Calculated properties

- orthorhombic OsC2O2I2 (space group Pbca): the study of doping limits (r2SCAN+rVV10, against HSE06's band edges) VBM-referenced Fermi energy at the hole-doping limit -1.39 eV
- tetragonal AgZn2GaO4 (space group I-42m): r²SCAN mean atomic volume 12.6 Å³ per atom
- hexagonal Ti2S3 (space group P6_3/mmc): r²SCAN K_0 33 GPa
- orthorhombic ScRu3Al2 (space group Cmmm): r²SCAN E_f -0.65 eV/atom
- rhombohedral Ca3CdZnAs2Se2 (space group R3m): r2SCAN+rVV10 net spin moment 0.00 Bohr magnetons per atom
- rhombohedral Ni9Pt28 (space group R-3): r²SCAN density ρ 18.72 g/cm³, signed distance to the hull of all other phases (positive above) 125 meV per atom, E_coh per atom 5.41 eV/atom, density of states at the Fermi energy 1.23 per eV per atom
- Rb4ScHf2SnSbO12 (space group P3m1): GGA-PBEsol net spin moment 0.00 Bohr magnetons per atom
- Mg3Sc(AsO4)(SO4)3 (space group P-4m2), (110) surface: r²SCAN surface energy 0.60 J m-2